DFT results

amorphous La2Si2O7, reaction Si-O + HCl → Si-Cl + H-O of one molecule with one Si-O bond, at one 1.6 Å bond picked for a low transition state, with the attacked Si bonded to 4 O, and the leaving O to 1 Si and 2 La at angles of 95° and 116° to the bond
functional: r2SCAN+rVV10
remark: a learned potential made the glass; the molecule falls apart with no barrier; the attacked bond doesn't fully break
theoretical Eg (supercell, Γ, product state): 4.43 eV

a-Si2N2O, reaction Si-N + HCl → Si-Cl + H-N of one molecule with one Si-N bond, at one 1.73 Å bond picked for a low transition state, with the attacked Si bonded to 1 O and 3 N, and the leaving N to 3 Si at angles of 93° and 156° to the bond
functional: PBE0-D3(BJ) on r2SCAN+rVV10 geometries
remark: a learned potential made the glass; the attacked bond doesn't fully break; a higher saddle may lie on the way
theoretical transition-state band gap at Γ: 4.95 eV

amorphous SiOCN containing 11 atomic percent hydrogen (modeled as Si40O40N18C10H14), reaction Si-C + HCl → Si-Cl + H-C of one molecule with one Si-C bond, at one 1.98 Å bond picked for a low transition state, with the attacked Si bonded to 3 O and 1 C, and the leaving C to 2 H and 2 Si at angles of 101°, 102° and 140° to the bond
functional: PBE0-D3(BJ) on r2SCAN+rVV10 geometries
remark: the glass is a bond-switching model; a higher saddle may lie on the way
theoretical transition-state band gap at Γ: 3.28 eV

a-Zn2SiO4, reaction Zn-O + H2 → Zn-H + H-O of one molecule with one Zn-O bond, at one 2.07 Å bond picked as typical, with the attacked Zn bonded to 5 O, and the leaving O to 1 Si and 3 Zn at angles of 96°, 117° and 121° to the bond
functional: PBE0-D3(BJ) on r2SCAN+rVV10 geometries
remark: a learned potential made the glass
theoretical Eg (Γ point, unreacted cell without the molecule): 4.84 eV
theoretical supercell band gap at Γ with the unreacted molecule nearby: 4.91 eV

amorphous Y2Si2O7, reaction Si-O + HF → Si-F + H-O of one molecule with one Si-O bond, at one 1.67 Å bond picked as typical, with the attacked Si bonded to 4 O, and the leaving O to 2 Si at an angle of 123° to the bond
functional: PBE0-D3(BJ) on r2SCAN+rVV10 geometries
remark: a learned potential made the glass
theoretical Eg (Γ point, unreacted cell without the molecule): 6.87 eV
theoretical supercell band gap at Γ with the unreacted molecule nearby: 6.86 eV
theoretical Eg (supercell, Γ, product state): 6.78 eV

a-Hf2Si2O5N2, reaction Si-O + NH3 → Si-NH2 + H-O of one molecule with one Si-O bond, at one 1.59 Å bond picked for a low transition state, with the attacked Si bonded to 3 O and 1 N, and the leaving O to 1 Si and 1 Hf at an angle of 132° to the bond
functional: PBE0-D3(BJ) on r2SCAN+rVV10 geometries
remark: a learned potential made the glass
theoretical Eg (Γ point, unreacted cell without the molecule): 4.85 eV
theoretical supercell band gap at Γ with the unreacted molecule nearby: 4.95 eV
theoretical Eg (supercell, Γ, product state): 5.12 eV

amorphous ZrSiO4, reaction Zr-O + NH3 → Zr-NH2 + H-O of one molecule with one Zr-O bond, at one 1.93 Å bond picked for a low transition state and for a low product, with the attacked Zr bonded to 7 O, and the leaving O to 2 Zr at an angle of 116° to the bond
functional: r2SCAN+rVV10
remark: a learned potential made the glass
theoretical Eg (Γ point, unreacted cell without the molecule): 4.34 eV
theoretical supercell band gap at Γ with the unreacted molecule nearby: 4.27 eV

a-WO3, reaction W-O + HF → W-F + H-O of one molecule with one W-O bond, at one 1.71 Å bond picked for a low transition state, with the attacked W bonded to 5 O, and the leaving O to 1 W
functional: r2SCAN+rVV10
remark: a learned potential made the glass; its cells are open ones, with large voids; the attacked bond doesn't fully break
theoretical Eg (supercell, Γ, product state): 2.66 eV

a-As2Se3, reaction As-Se + HCl → As-Cl + H-Se of one molecule with one As-Se bond, at one 2.42 Å bond picked for a low transition state, with the attacked As bonded to 3 Se, and the leaving Se to 2 As at an angle of 105° to the bond
functional: PBE0-D3(BJ) on r2SCAN+rVV10 geometries
remark: a learned potential made the glass; the attacked bond doesn't fully break
theoretical transition-state band gap at Γ: 2.38 eV
theoretical Eg (supercell, Γ, product state): 2.40 eV

a-ZnSnO3, reaction Zn-O + H2 → Zn-H + H-O of one molecule with one Zn-O bond, at one 1.99 Å bond picked as typical, with the attacked Zn bonded to 4 O, and the leaving O to 4 Zn at angles of 90°, 109° and 113° to the bond
functional: r2SCAN+rVV10
remark: a learned potential made the glass; reducing the cations instead may be far more favourable
theoretical Eg (supercell, Γ, product state): 1.38 eV

amorphous La2Hf2O7, reaction La-O + HF → La-F + H-O of one molecule with one La-O bond, at one 2.28 Å bond picked for a low product, with the attacked La bonded to 7 O, and the leaving O to 3 La at angles of 91° and 147° to the bond
functional: PBE0-D3(BJ) on r2SCAN+rVV10 geometries
remark: a learned potential made the glass
theoretical Eg (Γ point, unreacted cell without the molecule): 6.05 eV

non-crystalline silicon oxycarbide containing 9 atom % C but no H (simulation cell Si42C10O64), reaction Si-C + CH3OH → Si-OCH3 + H-C of one molecule with one Si-C bond, at one 1.97 Å bond picked for a low product, with the attacked Si bonded to 3 O and 1 C, and the leaving C to 4 Si at angles of 100°, 110° and 111° to the bond
functional: PBE0-D3(BJ) on r2SCAN+rVV10 geometries
remark: the glass is a bond-switching model; the highest of 3 saddles; the H passes by way of another atom; a higher saddle may lie on the way
theoretical transition-state band gap at Γ: 6.64 eV